Calculated properties

| Formula | Case | Method | Remark | Result |
|---|---|---|---|---|
| wurtzite-structure Al₀.₇₅Sc₀.₂₅N with 6.25% cation-site occupancy by zirconium and 2.08% charge-compensating metal-site vacancies | no applied stress, one SQS realization with cell contents Al₃₂Sc₁₂Zr₃N₄₈ | DFT (LDA) | - | ε_11^S (static, ⊥ c) 10.03; clamped static relative permittivity along the c axis 15.94 |
| bare Ru(0001) | C atom (in C14H17Ru; bonded to 3 C and Ru; C-C 1.44 to 1.50 Å, C-Ru 2.18 Å) of the adsorbed product of the step Ru(EtCp)2 → C14H17Ru* + H* (Ru(EtCp)2 dissociates at a C-H bond of an ethyl's CH3), coverage 0.99 per nm² | PBEsol ΔSCF on r2SCAN+rVV10 geometries | its lab check passed, but had no case like this; the product may have lower forms | C 1s binding energy (referenced to the Fermi level, calibrated to one measured line) 285.40 eV |
| gas-phase reaction SiCl3N(CH3)2 → CH3NCH2 + SiHCl3 | - | PBE0-D3(BJ) | the same calculation in ωB97M-V missed its lab check on main-group barriers | enthalpy of activation at 298 K for a single step 308.9 kJ/mol; ΔS‡(298 K, 1 bar), single step -2 J/(mol K) |
| Ir(111) with a quarter monolayer of O adsorbed at fcc hollows in a (2×2) pattern | surface Ir atom (bonded to 9 Ir, and to C of the adsorbate; 1.1 Å below the adsorbate-free surface's top heavy atom) beside reacted GaEt3 (split into C2H5Ga (on Ir and O), C2H5 (on O) and C2H5 (on Ir)), coverage 0.98 × 10¹⁴ cm⁻² | r2SCAN+rVV10 | other products may be lower | shortest Ir–Ir bond length 2.71 angstrom; longest Ir-Ir bond distance 2.79 angstrom; interatomic distance of the Ir-C bond (substrate to adsorbate) 2.13 angstrom |